Calculations on PbSbAsO6 (space group #163) (biaxial ε∥ = -1.2%, (0001) plane) with DFT-LDA yield a directionally averaged hole effective mass (harmonic mean) of 0.612 m_0, an energy difference ΔE with respect to the unstrained lattice of 3.626 meV/atom and an average of the two in-plane principal stresses (tension taken as positive) of -3.669 GPa.
With PBEsol+U, we obtain for ordered Sn0.5Si0.5O2 (space group #216) (remark: doubtful) a directionally averaged hole effective mass (harmonic mean) of 2.468 m_0.
Calculations on Pt2In3 (space group #164) with DFT (PBE) yield a volume per atom of 20.8 Å³ per atom.
With DFT (PBEsol), we obtain for LiAu2 (space group P-3m1) (+1.2% biaxial strain in the (0001) plane) a lattice strain perpendicular to the (0001) planes of -0.672 %.
Calculations on W3SnSe5Te3 (space group #6) (uniaxial [010] strain of -4.5%) with vdW-DF2 yield a density of states within about 0.4 eV of the Fermi energy of 0.264 states/eV per atom.
With DFT (PBEsol), we obtain for Ti2SiO (space group #65) a density of states within about 0.2 eV of the Fermi energy of 0.345 states/eV per atom and an average Fermi velocity of 3.489 10⁵ m/s.
With DFT (PBE), we obtain for LiCaAlSb2 (space group #47) (remark: doubtful) a density of states within about 0.2 eV of the Fermi energy of 0.426 states/eV per atom.
Calculations on RbAlO2 (space group Fd-3m) (on the lattice of CsAlO2) with WC yield a K0 of 85 GPa.